Calculations on TiW₂Al₉ intermetallic (Fmmm, #69) with OFR2 (remark: doubtful: it includes the strain energy of another functional's geometry) yield a mixing energy relative to TiAl₃ and WAl₃ in the I4/mmm structure of -37.35 meV per atom.